Calculated properties

## aminated monoclinic HfO2(001) slab with 3.8 NH2 and 3.8 OH per nm², both in bridge sites, surface Hf atom (bonded to 5 O and N, and to Cl of the adsorbate; 1.2 Å below the adsorbate-free surface's top heavy atom) beside the adsorbed product of the step N-H* + HfCl4 → N-HfCl3* + HCl, coverage 0.95 × 10¹⁴ cm⁻²
r2SCAN+rVV10 results
remark: the surface is metastable, as it has a lower form; the product may have lower forms
shortest bond length Hf-O: 1.96 Å
longest bond length Hf-O: 2.23 Å
bond length Hf-N: 2.18 Å
bond length Hf-Cl (to the adsorbate): 2.78 Å